Calculated properties

At the DFT-PBEsol level, Li substituting for Ag (site 6 of 6) in Ag2Cu (P3m1) (1 in 24) shows a DOS within ~0.4 eV of E$_{F}$ of 0.274 states/eV per atom. According to DFT-PBEsol, neutral Al$_\text{Sb}$ (8-fold site) in AlNb$_{2}$Sb$_{3}$ (P$\bar{4}$m2, No. 115) (24 atoms/cell) has a DOS within ~0.4 eV of E$_{F}$ of 0.356 states/eV per atom. At the optB88-vdW level, neutral v$_\text{Sc}$ (next to 3 Au, 4 Ga and 1 Zn) in AuGa$_{2}$Sc$_{4}$Zn (R$\bar{3}$m, No. 166) (32 atoms/cell) shows a DOS within ~0.4 eV of E$_{F}$ of 0.711 states/eV per atom. At the BEEF-vdW level, In (P6$_{3}$/m, No. 176) shows a DOS within ~0.4 eV of E$_{F}$ of 0.480 states/eV per atom. At the MVS level, La$_{4}$Ni$_{3}$Sb$_{8}$ (P$\bar{4}$m2, No. 115) shows a DOS within ~0.4 eV of E$_{F}$ of 0.588 states/eV per atom. According to DFT-PBEsol, AgLa$_{2}$Pt$_{3}$Sn$_{4}$ (P$\bar{4}$m2, No. 115) has a DOS within ~0.4 eV of E$_{F}$ of 0.462 states/eV per atom. At the HSEsol level, Al$_{3}$Hf$_{2}$Zr$_{2}$ (Cmmm, No. 65) shows a DOS within ~0.4 eV of E$_{F}$ of 0.393 states/eV per atom. According to r2SCAN+SOC, SbSc$_{4}$Te$_{4}$ (C2/m, No. 12) has a DOS within ~0.4 eV of E$_{F}$ of 0.359 states/eV per atom. At the r2SCAN+D3(BJ) level, NbS$_{4}$W (P$\bar{6}$m2, No. 187) shows a DOS within ~0.4 eV of E$_{F}$ of 0.367 states/eV per atom. At the hybrid DFT (HSE06) level, P$_\text{Te}$ in PbTe$_{2}$ (I4/mcm, No. 140) (1 in every 16 substituted) shows a DOS within ~0.4 eV of E$_{F}$ of 0.185 states/eV per atom. According to vdW-DF3-opt2, Cu$_{3}$P$_{2}$Y (P$\bar{3}$m1, No. 164) has a DOS within ~0.4 eV of E$_{F}$ of 0.110 states/eV per atom. According to HSE03, Sc substituting for Ti in Ti2NbSi2 (P4/mbm) (1 in 12) has a DOS within ~0.4 eV of E$_{F}$ of 0.449 states/eV per atom. At the HISS+SOC level, Cd$_\text{Sb}$ in PSbTi$_{2}$ (P6$_{3}$/mmc, No. 194) (25% Cd substitution) shows a DOS within ~0.4 eV of E$_{F}$ of 0.371 states/eV per atom. According to DFT (r2SCAN), Ca$_\text{Mg}$ in In$_{2}$MgZr$_{9}$ (P4/mmm, No. 123) (1 in every 4 substituted) has a DOS within ~0.4 eV of E$_{F}$ of 0.952 states/eV per atom. At the BEEF-vdW level, Sn$_\text{Ga}$ (site 2 of 3) in AlGa$_{3}$Sr$_{2}$ (P$\bar{6}$m2, No. 187) (1 in every 12 substituted) shows a DOS within ~0.4 eV of E$_{F}$ of 0.432 states/eV per atom. According to optPBE-vdW, AlCo$_{2}$Ir$_{2}$Ti$_{2}$Zn (P$\bar{4}$m2, No. 115) has a DOS within ~0.4 eV of E$_{F}$ of 0.449 states/eV per atom, a spin polarisation near the Fermi level of 43.33 % and a largest single-site spin moment (m$_{max}$) of 0.590 Bohr magnetons.